DFT results

Formula  Case  Theory  Co-I distance (new bond in the first product) [Å]  Co-I Mayer bond order (new bond in the first product)  Hirshfeld charge on the Co in the first product [e]  H-C distance (new bond in the second product) [Å]  H-C Mayer bond order (new bond in the second product)
the gas-phase protolysis Co(EtCp)2 + HI → Co(EtCp)I + EtCpH  EtCpH: 1-ethylcyclopentadiene  ωB97X-D3(BJ)  2.44  1.11  0.26  1.11  0.92